Simulation summary

Within r2SCAN+rVV10, antipolar orthorhombic (Pbca) HfO2 with Ba on 3.12% of the cation sites and compensating vacancies on 1.56% of the O sites (clamped to the polar phase's (001) plane at +2% biaxial strain, in its own lowest orientation, one quasi-random Hf31BaO63 cell) is found to have an ECN(Ba) of 7.4, an average length of bonds to Ba of 2.640 Å, an ECN(Hf) of 6.7, an average length of bonds to Hf of 2.140 Å, an ECN(O) of 3.3 and an average length of bonds to O of 2.139 Å.
P42/nmc tetragonal ZrO2, Ba on 3.12% of cation sites, compensating O vacancies on 1.56% of O sites (in-plane lattice fixed to the polar phase's (111) plane at +2% biaxial strain, most stable orientation of this phase, one Zr31BaO63 special quasirandom structure) was studied in r2SCAN+rVV10 (remark: the tetragonal cell is distorted, and is tetragonal only on average), where its ECN(Ba) equals 8.0, its average length of bonds to Ba equals 2.628 Å, its ECN(Zr) equals 6.5, its average length of bonds to Zr equals 2.153 Å, its ECN(O) equals 3.3 and its average length of bonds to O equals 2.157 Å.